Computed values

| compound | space group | functional | mean distance d_avg of the 2 nearest atoms from the Cr site [angstrom] |
|---|---|---|---|
| BaCrSO | P21/m | PBEsol | 1.874 |